Computed values

alpha-quartz SiO2 [P3221], Ga on Si's site next to interstitial Li, charge -1, spin 1/2, about C1 symmetry, nucleus: O with 1 Si at 1.58 Å, 1 Li at 1.80 Å and 1 Ga at 2.11 Å, 2.11 Å from the atom with the most spin by r²SCAN on HSE06 geometries (remark: this charge is never the stable one; in a test radical the isotropic part was over 25% off the all-electron value) → isotropic ¹⁷O hyperfine coupling a -150 MHz, axial ¹⁷O hyperfine coupling b (A∥ = a + 2b) -20.5 MHz
polar orthorhombic HfO2 [Pca21], complex formed by yttrium replacing hafnium and hydrogen in an interstitial position, charge -1, spin 1/2, about C1 symmetry, nucleus: O with 4 Hf at 2.10 to 2.27 Å and 1 H at 2.29 Å, 2.29 Å from the atom with the most spin by HSE06 (remark: this charge is never the stable one; the electron may be partly the host's own) → net p spin on the atom (in its PAW sphere) 0.027 electrons